Formula	Theory	Remark	ΔE_ads from the free atom (negative = exothermic) [eV]
single Mo adatom on Cu(111) with Mn in a quarter of its top layer	r2SCAN+rVV10	this method missed its lab check on metal adatoms; functionals disagree on its spin; the added element's arrangement is assumed	-2.770